Simulation summary

HSE06 gives Sc2NiAs (Amm2) (-3% biaxial strain in the (001) plane, other dimensions held) a calculated band gap of 0.00 eV.